crystal, system, functional, "⟨d(C–Ge)⟩ (defect C, 3 neighbors, 64-site cell, 1 k-point) [angstrom]"
germanium, "(Sn_Ge–C_Ge) defect complex, exp. lattice, q = 0, C3v", HSE, 2.076